CaCo2Sn2 [I4/mmm], (100) surface, 8.3 Å film
functional: r2SCAN meta-GGA
work function: 4.1 eV

Fe<sub>2</sub>CoNi<sub>2</sub>(0001) surface [R-3m], 10.1 Å film
functional: GGA-PBEsol
work function: 5.0 eV

La2RuPd [Fm-3m], (110) surface, 10.1 Å film
functional: optB88-vdW
work function: 3.1 eV

V<sub>2</sub>Se<sub>3</sub>(010) surface [P2<sub>1</sub>/m], 8.2 Å film
functional: GGA-PBEsol
work function: 4.9 eV

YNiCuZn(11-20) surface [R3m], 6.2 Å film
functional: DFT-LDA
work function: 4.2 eV

TiIr<sub>8</sub>(110) surface [I4/mmm], 17.2 Å film
functional: DFT-LDA
work function: 5.0 eV

YSc<sub>2</sub>Te<sub>4</sub>(001) surface [C2/m], 12.8 Å film
functional: GGA-PBEsol
work function: 4.8 eV

Sc4HfAl2 [R-3m], (0001) surface, 14.5 Å film
functional: MS1
work function: 2.9 eV

In4Se3S, Cl substituting for Se (site 3 of 3) in a sheet, 1 in 12
functional: r2SCAN meta-GGA
remark: doubtful
work function: 4.1 eV

Hf8Sn [I4/mmm], (100) surface, 18.9 Å film
functional: vdW-DF-C09
work function: 3.1 eV

V2TiMoO8(010) surface [Immm, No. 71], 9.8 Å slab
functional: GGA-PBEsol
work function: 4.9 eV

SrNiAl2 [Cmcm], (110) surface, 7.7 Å film
functional: HLE17
work function: 3.1 eV

BaPd<sub>2</sub>P<sub>4</sub>(100) surface [I4/mmm], 13.6 Å film
functional: GGA-PBEsol
work function: 4.2 eV

SrLaAg<sub>2</sub>Ge<sub>2</sub>(11-20) surface [P-3m1], 4.5 Å film
functional: r2SCAN meta-GGA
work function: 3.2 eV

FeRh<sub>2</sub>Co(100) surface [I-4m2], 3.6 Å film
functional: HSE06 hybrid DFT
work function: 4.3 eV

BaAg<sub>2</sub>AlSe<sub>4</sub>(010) surface [I222], 10.7 Å film
functional: GGA-PBEsol
work function: 5.6 eV